formula, case, functional, remark, result
gaseous AsMe2(tBu), name: (tert-butyl)dimethylarsine, r2SCAN-D4//ωB97X-D3(BJ), -, adiabatic ionization energy 7.52 eV
gaseous Hf(NMe2)2(OAc), name: (acetato)bis(dimethylamido)hafnium, ωB97M-V//ωB97X-D3(BJ), not checked against measurements, adiabatic ionization energy 4.83 eV
gaseous Zr(SiH3)(NMe2)2, name: bis(dimethylamido)(silyl)zirconium, ωB97M-V//ωB97X-D3(BJ), not checked against measurements, adiabatic ionization energy 5.79 eV
gaseous Ge(iPr-amd), "name: (N,N'-diisopropylacetamidinato)germanium", ωB97M-V//ωB97X-D3(BJ), not checked against measurements, adiabatic ionization energy 5.46 eV
gaseous YH(NEtMe), name: (ethylmethylamido)hydridoyttrium, ωB97M-V//ωB97X-D3(BJ), not checked against measurements, adiabatic ionization energy (the cation is rearranged) 5.33 eV
gaseous Hf(OMe)2(OSiMe3), name: dimethoxo(trimethylsiloxo)hafnium, ωB97M-V//ωB97X-D3(BJ), not checked against measurements, adiabatic ionization energy (the cation is rearranged) 5.56 eV
gaseous Cu(dmae)2, name: bis(2-dimethylaminoethoxo)copper, ωB97M-V//ωB97X-D3(BJ), not checked against measurements, adiabatic ionization energy 6.78 eV; adiabatic electron affinity (the anion is rearranged) 0.92 eV
gaseous MnI2, name: manganese diiodide, r2SCAN-D4//ωB97X-D3(BJ), "not checked against measurements; this method's vertical and adiabatic electronic energies are in an impossible order, so at least one is poor", adiabatic ionization energy 9.31 eV